First-principles data

formula & case & functional & remark & ¹⁷O HFC principal value Aii (lowest in magnitude) [MHz] & ¹⁷O A-tensor eigenvalue of intermediate magnitude [MHz] & ¹⁷O HFC principal value Aii (greatest in magnitude) [MHz] & core-polarisation term of the isotropic ¹⁷O HFCC [MHz] \\
\hline
baddeleyite-type hafnium oxide & manganese on the hafnium site, charge +1, spin 2, about C1 symmetry, nucleus: O with 1 Mn at 2.07 Å and 3 Hf at 2.20 to 2.54 Å, 2.07 Å from the atom with the most spin & HSE & the ground state is unsure & -1.91 & 2.33 & -11.7 & 2.45 \\
α-quartz silica & interstitial silicon, charge +1, spin 1/2, about C1 symmetry, nucleus: O with 2 Si at 1.59 to 1.60 Å, 3.29 Å from the atom with the most spin & HSE & the state is in doubt & -16.8 & -17.2 & -30.3 & 3.06 \\